When HfRh3Ge2 (space group P6_3/mmc, No. 194) is calculated with PET-MAD-S 1.6 (machine-learned potential) (remark: without LO-TO splitting), the highest zone-center phonon is 244 cm-1.

When TiV2Cr (space group P4/mmm, No. 123) is calculated with PET-OMat-S (machine-learned potential) (remark: without LO-TO splitting), the highest zone-center phonon is 272 cm-1.

We ran DFT (PBEsol) on In3Al2P4As (space group C2, No. 5) (remark: without LO-TO splitting) and found that its highest zone-center phonon is 422 cm-1.

We ran PET-OMat-S (machine-learned potential) on La2Rh3Zn (space group P63/mmc) (remark: without LO-TO splitting) and found that its highest zone-center phonon is 224 cm-1.

We ran SevenNet-l3i5 (machine-learned potential) on BaPtTeO6 (space group P312) (remark: without LO-TO splitting) and found that its highest zone-center phonon is 639 cm-1.

We ran DFT (PBEsol) on La3PtCu (space group C2/m, No. 12) (remark: without LO-TO splitting) and found that its highest zone-center phonon is 180 cm-1.

When BaTiV2O8 (space group P-3m1, No. 164) is calculated with DFT (PBEsol) (remark: without LO-TO splitting), the highest zone-center phonon is 972 cm-1.

When SrRu2SiP (space group I4mm, No. 107) is calculated with PET-MAD-S 1.6 (machine-learned potential) (remark: without LO-TO splitting), the highest zone-center phonon is 385 cm-1.

We ran EAM (force field) on Ni2AuCu (space group P4mm, No. 99) (remark: without LO-TO splitting) and found that its highest zone-center phonon is 256 cm-1.

When Ag2GeS3 (space group Cc, No. 9) is calculated with DFT (PBEsol) (remark: without LO-TO splitting), the highest zone-center phonon is 401 cm-1.

We ran PET-OMAD-S (machine-learned potential) on Y3PtAl3Si2 (space group P-62m) (remark: without LO-TO splitting) and found that its highest zone-center phonon is 340 cm-1.

We ran PET-MAD-S 1.6 (machine-learned potential) on BaSrF2 (space group R-3m, No. 166) (remark: without LO-TO splitting) and found that its highest zone-center phonon is 282 cm-1.

When Mg2Pb2Se3Te (space group P1) is calculated with DFT (PBEsol) (remark: doubtful: it relaxed to a cell whose proportions differ from the given one's by over 8%; without LO-TO splitting), the highest zone-center phonon is 232 cm-1.

When Sc4IrCu2In (space group R-3m, No. 166) is calculated with DFT (PBEsol) (remark: without LO-TO splitting), the highest zone-center phonon is 250 cm-1.

When InAl4Sb5 (space group I-4, No. 82) is calculated with DFT (PBEsol) (remark: without LO-TO splitting), the highest zone-center phonon is 308 cm-1.

When CoCu2 (space group P2/m, No. 10) is calculated with MEAM (force field) (remark: without LO-TO splitting), the highest zone-center phonon is 232 cm-1.

We ran PET-OMat-S (machine-learned potential) on Sc5Al3 (space group I4/mmm, No. 139) (remark: without LO-TO splitting) and found that its highest zone-center phonon is 283 cm-1.

We ran DFT (PBEsol) on Sc3RuPd2 (space group P4/mmm, No. 123) (remark: without LO-TO splitting) and found that its highest zone-center phonon is 295 cm-1.

We ran PET-OMat-S (machine-learned potential) on LaIr2GeP (space group P4/nmm, No. 129) (remark: without LO-TO splitting) and found that its highest zone-center phonon is 405 cm-1.

When LaV6Sn6 (space group P6/mmm, No. 191) is calculated with DFT (r2SCAN) (remark: without LO-TO splitting), the highest zone-center phonon is 307 cm-1.

When MgBi2F12 (space group P-1, No. 2) is calculated with PET-MAD-S 1.6+D3(BJ) (machine-learned potential) (remark: without LO-TO splitting), the highest zone-center phonon is 604 cm-1.

When Ag2TeS2Se (space group Cmc2_1, No. 36) is calculated with DFT (PBEsol) (remark: without LO-TO splitting), the highest zone-center phonon is 319 cm-1.

When Rb2PdI6 (space group I4/m, No. 87) is calculated with DFT (PBEsol) (remark: doubtful: it relaxed to a cell whose proportions differ from the given one's by over 8%; without LO-TO splitting), the highest zone-center phonon is 204 cm-1.

When MgSnAt4 (space group C2/m, No. 12) is calculated with PET-MAD-S 1.6+D3(BJ) (machine-learned potential) (remark: without LO-TO splitting), the highest zone-center phonon is 198 cm-1.